Calculated properties

Sr2Na4SeS3 (Cm, monoclinic) was studied in RPA@r2SCAN (remark: doubtful: it includes the strain energy of another functional's geometry), where its formation energy equals -1.8 eV per atom.
Within r²SCAN, YLuF6 (Fm-3m, cubic) is found to have a formation energy of -4.4 eV per atom.
Within r²SCAN, In2Ga2TeSe2S (Pm, monoclinic) (remark: doubtful: it includes the strain energy of another functional's geometry) is found to have a formation energy of -0.6 eV per atom.
A sheet of Bi3SbGa2Te9 (Cm) (1 layer) was studied in r2SCAN+rVV10, where its formation energy equals -0.2 eV per atom.
A 2D sheet of Sb4Se3Te3 (Cm, monoclinic) (1 ML) was studied in PET-OMAD-S (machine-learned potential) (remark: doubtful: it includes the strain energy of another functional's geometry), where its formation energy equals -0.2 eV per atom.
Mg5SeS3Te (Cm) was studied in HSE06, where its formation energy equals -1.4 eV per atom.
Ir3Ni3GeSi5 (Pmm2, orthorhombic) was studied in LDA (remark: doubtful: it includes the strain energy of another functional's geometry), where its formation energy equals -0.5 eV per atom.
Within LAK, CuGaSi2O6 (R3, rhombohedral) (remark: doubtful: it includes the strain energy of another functional's geometry) is found to have a formation energy of -2.2 eV per atom.